Simulation summary

At the rev-vdW-DF2 level, monoclinic Ta2K3AsS11 (Cc, No. 9) shows a lattice constant a of 14.322 Å, a lattice constant b of 12.410 Å, a lattice constant c of 9.463 Å and a cell angle β of 100.14 degrees.

At the HSE06 with spin-orbit coupling level, CuNb3O8 (P21/c) (on the r2SCAN structure) shows a computed band gap of 1.76 eV. Experiment gives CuNb3O8 (P21/c) a band gap of 1.3 eV (300 K).